{"formula": "Mn2AlSi", "sg": "P4/mmm", "case": "neutral Mn vacancy, 32-atom cell, from the pure elements", "xc": "r2SCAN meta-GGA", "remark": "doubtful: the cells may be in different spin or electronic states, so their differences needn't come from the stated change", "energy of formation [eV]": 0.01}
{"formula": "tetragonal YZn2Ga2", "sg": "I4/mmm, #139", "case": "(100)-oriented surface, thickness t = 6.1 Å", "xc": "DFT (PBEsol)", "electron work function [eV]": 4.31}
{"formula": "monoclinic Y4SbBi3", "sg": "P2/c, #13", "xc": "DFT (PBEsol)", "incompressibility [GPa]": 61}
{"formula": "Rb2SeBr4", "sg": "I4/mmm", "case": "I substituting for Br, 1 in 16", "xc": "DFT (PBEsol)", "energy of substitution [eV]": 0.35}
{"formula": "rhombohedral ZrNb2N3", "sg": "R32, #155", "xc": "N12", "DOS near E_F (about ±0.4 eV) [states/eV per atom]": 0.348}
{"formula": "monoclinic SiGe", "sg": "Cm, #8", "case": "(010)-oriented surface, hydrogen-terminated film, 7.9 Å thick", "xc": "DFT-LDA", "calculated E_gap [eV]": 1.16, "measured": "Si0.5Ge0.5 (alloy, amorphous): optical gap 1.45 eV (film, hydrogenated a-Si,Ge:H, about 50 at.% Ge, glow discharge, Tauc plot)"}
{"formula": "cubic TiTaMnIr", "sg": "F-43m, #216", "case": "(110)-oriented surface, thickness t = 8.7 Å", "xc": "DFT (PBEsol)", "average nearest-neighbour interatomic distance [Å]": 2.546, "separation of the film's two opposite outermost atomic planes [Å]": 6.657, "shortest interatomic contact [Å]": 2.385}
{"formula": "monoclinic LiSbS", "sg": "P2_1/m, #11", "case": "(010)-oriented surface, thickness t = 6.5 Å", "xc": "N12", "electron work function [eV]": 4.00}
{"formula": "Cs3H2Br", "sg": "P-3m1", "case": "neutral Cs vacancy (next to 6 H), 24-atom cell", "xc": "MS0", "calculated largest energy gap near the Fermi level [eV]": 3.537, "calculated HOMO-LUMO gap [eV]": 0.000}
{"formula": "monoclinic Ag2Ga", "sg": "P2/m, #10", "xc": "MS0", "mean atomic volume [Å^3/atom]": 16.4}
{"formula": "Sb4SeTe5", "sg": "P2/m", "case": "sheet, 1 layer", "xc": "rev-vdW-DF2", "ΔE_f [eV/atom]": -0.09}
{"formula": "RaAgPoF", "sg": "P4/nmm", "xc": "HSE06 hybrid DFT", "calculated E_gap [eV]": 1.30}